DFT results

HSE06 run on h-BN (P63/mmc), B on N's site, at the measured lattice, charge +1, spin 1/2, about C1 symmetry, nucleus: B with 2 N at 1.44 to 1.45 Å and 1 B at 1.69 Å, 1.69 Å from the atom with the most spin (remark: the state is in doubt) finished: CQ(¹¹B) = 4.43 MHz, ηQ = 0.19, local spin population from Voronoi analysis = 0.011 electrons, s-projected spin magnetization within the atom's PAW sphere = -0.001 electrons, Np↑ − Np↓ in the atom's PAW sphere = 0.001 electrons